| crystal | symmetry | case | functional | volume per atom [Å3/atom] |
|---|---|---|---|---|
| AuB3 (gold boride) | P-6m2 | - | PET-OMat-S (machine-learned potential) | 10 |
| HfPd3Au2 | Cmmm | - | DFT-HSE06 | 16 |
| Ta5Ru | C2/m | -3% uniaxial strain along [010] | DFT-HSE06 | 17 |
| Mg2CdZnS4 | Amm2 | - | r2SCAN+rVV10 | 22 |
| LiNbPtCd | F-43m | - | LC-ωPBE | 15 |
| Mg8Sr3Er intermetallic | P-4m2 | - | PET-OMat-S (machine-learned potential) | 30 |
| Rh5Pb3 intermetallic | Cmmm | - | DFT-PBEsol | 17 |
| MgYInSiO6 | R3 | - | r2SCAN+rVV10 | 10 |
| BaCuAgVS4 | C2 | - | HSE12 | 23 |
| TlInCd2F4Cl2 | I4mm | at 4 GPa | DFT-r2SCAN | 20 |
| AlO (aluminum monoxide) | Immm | - | MACE-MPA-0 (machine-learned potential) | 13 |
| VMo3S2Se6 | P3m1 | - | r2SCAN+D3(BJ) | 20 |